Simulation summary

Within GGA-PBE, a 2D sheet of TaW2S6 (tantalum tungsten sulfide) (remark: doubtful: it includes the strain energy of another functional's geometry) is found to have an energy of mixing from WS2 and TaS2 as such sheets of 11.60 meV/atom.

Within PBE+SOC, a 2D sheet of Ta2WS6 (tantalum tungsten sulfide) (remark: doubtful: it includes the strain energy of another functional's geometry) is found to have an energy of mixing from WS2 and TaS2 as such sheets of 11.89 meV/atom.